First-principles data

ZnCdSi$_2$Ge$_2$O$_{10}$ (C2, No. 5) was studied in DFT-r2SCAN, where its average distance d$_{avg}$ from Cd to the 7 nearest atoms equals 2.386 Å and its average distance d$_{avg}$ from Zn to the 7 nearest atoms equals 2.282 Å.